{"compound": "PbO₂ (lead(IV) oxide)", "space_group": "Pnma, no. 62", "system": "+1.5% biaxial strain parallel to (010)", "method": "HSE06", "remark": "doubtful", "computed VBM–CBM gap [eV]": 0.46, "measured": "unstrained PbO2 (β, P42/mnm): optical gap = 1.7 eV"}
{"compound": "YTaGe", "space_group": "P4/nmm, no. 129", "method": "r²SCAN", "computed VBM–CBM gap [eV]": 0.00}
{"compound": "Y4P3Bi", "space_group": "Pm-3m", "method": "LDA", "computed VBM–CBM gap [eV]": 0.00}
{"compound": "HgGe₂SnSe₄", "space_group": "Cmmm, no. 65", "system": "keeping the HgGe₂SnS₄ lattice", "method": "GGA-PBEsol", "computed VBM–CBM gap [eV]": 0.00}
{"compound": "Sr₄Ru₂CoNiSi₄", "space_group": "P1, no. 1", "method": "optPBE-vdW", "computed VBM–CBM gap [eV]": 0.00}
{"compound": "BaPtO3", "space_group": "Cmcm", "method": "r2SCAN0", "computed VBM–CBM gap [eV]": 3.36}
{"compound": "Ba3SrGe2O6", "space_group": "P-3m1", "system": "+2% biaxial strain in the (10-10) plane", "method": "B1WC", "computed VBM–CBM gap [eV]": 3.06}
{"compound": "C₃₄H₂₂S₄", "space_group": "C2/m, no. 12", "system": "external pressure of 1.5 GPa", "method": "DD-PBE0", "remark": "doubtful: the k-mesh, or the interpolation on it, may be too coarse", "computed VBM–CBM gap [eV]": 1.47}
{"compound": "Ti4MnAg3", "space_group": "P4/mmm", "method": "HSE06", "computed VBM–CBM gap [eV]": 0.00}
{"compound": "tetragonal CHN", "system": "external pressure of 2 GPa", "method": "HISS", "computed VBM–CBM gap [eV]": 8.74}
{"compound": "Ti₅Mo₄Ni", "space_group": "P4/mmm, no. 123", "method": "HSE06", "computed VBM–CBM gap [eV]": 0.00}
{"compound": "ordered Cd₀.₂Hg₀.₂Zn₀.₆Se", "space_group": "Imm2, no. 44", "system": "+2% biaxial strain parallel to (001)", "method": "mBJ", "computed VBM–CBM gap [eV]": 1.74}
{"compound": "NbPbAs", "space_group": "P4/nmm, no. 129", "method": "GGA-PBEsol", "computed VBM–CBM gap [eV]": 0.00}
{"compound": "Zr₄FeCo", "space_group": "I422, no. 97", "method": "MS2", "computed VBM–CBM gap [eV]": 0.00}
{"compound": "ordered HfSe₁.₂₅S₀.₇₅", "space_group": "Pm, no. 6", "system": "Pm ordering, 33% unlike pairs", "method": "optB86b-vdW", "computed VBM–CBM gap [eV]": 0.44}
{"compound": "Sn2HfSe5S", "space_group": "Cm", "method": "HSE06+D3(BJ)", "computed VBM–CBM gap [eV]": 0.90}